Computed values

r2SCAN+rVV10 predicts that C7H6AuCl3N2 [Cc] has a H 1s orbital occupancy per atom of 0.6, an occupied H 1s band centre relative to the VBM of -5.78 eV, a Cl 3p orbital occupancy per atom of 5.4 and an occupied Cl 3p band centre relative to the VBM of -1.63 eV.
r²SCAN gives Pd8Bi4Se [Pmm2, #25] a Pd 4d orbital occupancy per atom of 9.4, a mean energy of the filled palladium 4d states measured from the Fermi level of -2.70 eV, a Bi 6s orbital occupancy per atom of 1.8, a mean energy of the filled bismuth 6s states measured from the Fermi level of -11.03 eV, a Bi 6p orbital occupancy per atom of 3.0 and a mean energy of the filled bismuth 6p states measured from the Fermi level of -3.73 eV.
r²SCAN gives Mn5Ga2B2 [Cmce, #64] a B 2p orbital occupancy per atom of 2.8 and a mean energy of the filled boron 2p states measured from the Fermi level of -4.59 eV.
r²SCAN gives Zr5Mn [Cmmm] a Zr 4d orbital occupancy per atom of 3.1, a mean energy of the filled zirconium 4d states measured from the Fermi level of -1.59 eV, a Mn 3d orbital occupancy per atom of 6.0 and a mean energy of the filled manganese 3d states measured from the Fermi level of -1.28 eV.
r²SCAN predicts that Hf4BCS2 [P2/m, #10] has a Hf 5d orbital occupancy per atom of 2.9, a mean energy of the filled hafnium 5d states measured from the Fermi level of -3.80 eV, a B 2p orbital occupancy per atom of 2.7, a mean energy of the filled boron 2p states measured from the Fermi level of -2.61 eV, a C 2p orbital occupancy per atom of 3.4 and a mean energy of the filled carbon 2p states measured from the Fermi level of -3.78 eV.
r²SCAN predicts that U2Ni3CuSi4 [P-4m2, #115] has a U 6d orbital occupancy per atom of 3.0, a mean energy of the filled uranium 6d states measured from the Fermi level of -3.43 eV, a U 5f orbital occupancy per atom of 2.9, a mean energy of the filled uranium 5f states measured from the Fermi level of -0.76 eV, a Ni 3d orbital occupancy per atom of 8.8 and a mean energy of the filled nickel 3d states measured from the Fermi level of -2.55 eV.
r²SCAN predicts that Pt8Cu3B2 [C2/m] has a Pt 5d orbital occupancy per atom of 9.0, a mean energy of the filled platinum 5d states measured from the Fermi level of -3.33 eV, a Cu 3d orbital occupancy per atom of 9.7, a mean energy of the filled copper 3d states measured from the Fermi level of -2.53 eV, a B 2p orbital occupancy per atom of 2.4 and a mean energy of the filled boron 2p states measured from the Fermi level of -5.39 eV.
r²SCAN predicts that SrLa2Rh2 [C2/m, #12] has a La 5d orbital occupancy per atom of 2.1, a mean energy of the filled lanthanum 5d states measured from the Fermi level of -2.07 eV, a La 4f orbital occupancy per atom of 0.2, a mean energy of the filled lanthanum 4f states measured from the Fermi level of -2.11 eV, a Rh 4d orbital occupancy per atom of 8.5 and a mean energy of the filled rhodium 4d states measured from the Fermi level of -2.31 eV.
r2SCAN+rVV10 gives Fr2TaSCl5 [I4mm, #107] a Ta 5d orbital occupancy per atom of 3.4, a S 3p orbital occupancy per atom of 4.6, an occupied S 3p band centre relative to the VBM of -0.80 eV, a Cl 3p orbital occupancy per atom of 5.5 and an occupied Cl 3p band centre relative to the VBM of -2.00 eV.
r²SCAN predicts that KAgTeF6 [P3, #143] has a Te 5p orbital occupancy per atom of 1.5, an occupied Te 5p band centre relative to the VBM of -5.67 eV, a F 2p orbital occupancy per atom of 5.6 and an occupied F 2p band centre relative to the VBM of -3.63 eV.
r²SCAN predicts that Sc8P3OS3 [R-3m, #166] has a S 3p orbital occupancy per atom of 4.8 and a mean energy of the filled sulfur 3p states measured from the Fermi level of -5.37 eV.
r²SCAN gives Cr2MnZnN [Amm2, #38] a Cr 3d orbital occupancy per atom of 5.0, a mean energy of the filled chromium 3d states measured from the Fermi level of -2.54 eV, a Mn 3d orbital occupancy per atom of 5.5, a mean energy of the filled manganese 3d states measured from the Fermi level of -3.29 eV, a Zn 3d orbital occupancy per atom of 9.9 and a mean energy of the filled zinc 3d states measured from the Fermi level of -7.58 eV.
r²SCAN gives Na2P2S6 [P21/m] a P 3p orbital occupancy per atom of 2.8, a S 3p orbital occupancy per atom of 4.6 and an occupied S 3p band centre relative to the VBM of -2.14 eV.
r²SCAN predicts that BiZrTaO6 [P-31c, #163] has a Bi 6s orbital occupancy per atom of 1.8, an occupied Bi 6s band centre relative to the VBM of -8.68 eV, a Bi 6p orbital occupancy per atom of 1.1, an occupied Bi 6p band centre relative to the VBM of -4.67 eV, a Zr 4d orbital occupancy per atom of 1.7 and an occupied Zr 4d band centre relative to the VBM of -4.14 eV.
r²SCAN predicts that KTiIO6 [P312] has an O 2p orbital occupancy per atom of 4.9 and an occupied O 2p band centre relative to the VBM of -1.90 eV.
r²SCAN gives VFeCoGe [F-43m, #216] a Ge 4s orbital occupancy per atom of 1.4, a mean energy of the filled germanium 4s states measured from the Fermi level of -10.39 eV, a Ge 4p orbital occupancy per atom of 3.3 and a mean energy of the filled germanium 4p states measured from the Fermi level of -4.74 eV.